At the r2SCAN on r2SCAN+rVV10 geometries level, a free-standing (-111) film of 6 cation layers cut from monoclinic (P21/c) HfO2 (bare, doped with 1 Ca for Hf and 1 O vacancy per 44 Å² cell, dopants in the second cation layer) (remark: not checked against measurements; includes a move of the O vacancy to the surface) shows an E_sol per Ca (rocksalt CaO → monoclinic HfO2) of 0.656 eV per Ca and a doping-induced change in the vacuum level difference (dopant-side surface minus opposite surface) of -0.74 eV.
According to one-shot HSE06 on r2SCAN+rVV10 orbitals and geometries, a Pca2_1 Hf0.5Zr0.5O2 (100) slab in vacuum (6 cation layers) (polar axis c, Hf and Zr in alternate planes, 1×2 cell, bare, doped with 1 Ca for Hf and 1 O vacancy per 51 Å² cell, dopants in the middle layers) (remark: not checked against measurements; the doped film is only metastable; includes a rearrangement of a face) has an E_sol per Ca (rocksalt CaO → monoclinic HfO2) of 1.078 eV per Ca.